[BEEF-vdW] MoTaNbAlC₃ (Pm, #6) (remark: doubtful: it includes the strain energy of another functional's geometry): ΔE_mix vs. R3m MoNb₂AlC₃ and R3m MoTa₂AlC₃ = -0.887 meV per atom